Calculated properties

We ran B1WC on Ge₄SeTe₃ in Pm, monoclinic (remark: doubtful: the step to a band edge, which was taken from another method's bands, may not hold here) and found that its theoretical lowest direct bandgap is 0.922 eV.
We ran HSE06 on BaBi₂HfO₆ in R3, rhombohedral (+0.75% shear deformation between [0001] and [1-100]) (remark: doubtful) and found that its electron effective mass m* is 0.97 m₀.
We ran r2SCAN on Sr₂Zn₂As₃ in C2/m, monoclinic and found that its theoretical energy gap is 0.33 eV.
When Pb3ZrTi2O9 in P4/mmm (at 1.5 GPa) is calculated with optB88-vdW, the theoretical lowest direct bandgap is 1.584 eV.
We ran HSE06 on Y6Ag4AlGa in C2/m (+2.4% biaxial strain in the (010) plane, other dimensions held) and found that its N(E) within ~0.4 eV of E_F is 0.616 states/eV per atom, its elastic strain energy is 12.55 meV atom⁻¹ and its average in-plane stress (tensile positive) is 3.265 GPa.
When CsMgIrCl₆ in P312, trigonal is calculated with SCAN+rVV10, the atomic volume is 29.3 Å^3/atom.
When Ti₂CrCN₂ in Fmm2, orthorhombic (at 4 gigapascals) is calculated with r2SCAN, the total magnetic moment per atom is 0.00 μB per atom.
We ran r2SCAN on Ba₂CaTaO₆ in C2/m, monoclinic (-0.5% biaxial strain parallel to (001)) and found that its atomic volume is 15.4 Å^3/atom.
When Zr₄AlN₅ in R-3m, rhombohedral (using the Zr₄CrN₅ cell parameters) is calculated with PBEsol, the theoretical energy gap is 0.00 eV.
We ran PBEsol+DMFT on HfCuIr₂Co₂Al₂ in P-4m2, tetragonal and found that its maximum long-time d-shell magnetic moment in the paramagnetic phase is 0.267 μ_B, its maximum instantaneous local moment of a d shell is 1.425 μ_B and its ratio of the quasiparticle effective mass to the band mass is 1.464.
When Ga3PAs2 in I-4m2 is calculated with GFN1-xTB (tight binding), the compression modulus is 60 GPa.
When Cd₂LuSbO₆ in C2/m, monoclinic is calculated with HSE06, the photon energy at which the absorption coefficient reaches 10 μm⁻¹ is 4.547 eV, the R(589 nm) is 11.31 %, the real refractive index (589 nm) is 2.014, the optical extinction coefficient at a wavelength of 589 nm is 0.000, the real refractive index (193 nm) is 2.234 and the optical extinction coefficient at a wavelength of 193 nm is 0.480.